Computed values

crystal & space group & method & remark & near-Fermi-level density of states (DOS, window half-width ≈ 0.2 eV) [states/eV per atom] \\
\hline
HoN & Fm$\bar{3}$m, no. 225 & r2SCAN+rVV10 & doubtful & 0.009 \\